First-principles data

- atomic H adsorbed on Si-terminated PtSi(011) (axes b < a < c) precovered with 15.8 Si per nm², 1.58 nm² cell: rev-vdW-DF2 (remark: the surface itself rearranges; the layer rearranges into a lower form than its reference; an adsorbed state may be short-lived; the search may have missed a lower arrangement of the layer) minimum bond length from adsorbed-species hydrogen to surface silicon 1.50 Å
- atomic H adsorbate on Si-terminated CoSi2(111) with a preadsorbed Si density of 6.1 per nm², 1.49 nm² cell: rev-vdW-DF2 (remark: the surface itself rearranges) minimum bond length from adsorbed-species hydrogen to surface silicon 1.50 Å
- atomic H adsorbed on Si-terminated Mo3Si(110) precovered with 8.9 Si per nm², 1.35 nm² cell: rev-vdW-DF2 minimum bond length from adsorbed-species hydrogen to surface silicon 1.50 Å